{"formula": "amorphous oxide of In and Zn in the atomic ratio 2:1", "case": "In atom (bonded to 6 O; 3.31 Å from the defect) at an O vacancy (charge 0; the missing O was bonded to 1 In and 3 Zn; nearest metals Zn at 1.9 Å, In at 2.2 Å, Zn at 2.3 Å, Zn at 2.3 Å and In at 3.3 Å)", "xc": "HSE06 on r2SCAN geometries", "remark": "such values missed their lab check, which had only other elements; a learned potential made the glass; includes a lasting rearrangement of the glass", "¹¹⁵In NMR quadrupolar coupling parameter C_Q [MHz]": 185}
{"formula": "amorphous oxide of In and Zn in the atomic ratio 5:1", "case": "In atom (bonded to 6 O; 3.29 Å from the defect) at interstitial H (charge -1; as H on metal; nearest metals In at 1.9 Å, In at 2.0 Å, In at 2.9 Å, In at 3.1 Å and In at 3.3 Å)", "xc": "LAK on r2SCAN geometries", "remark": "such values missed their lab check, which had only other elements; a learned potential made the glass; usually not the lowest form at this charge; includes a lasting rearrangement of the glass", "¹¹⁵In NMR quadrupolar coupling parameter C_Q [MHz]": -128}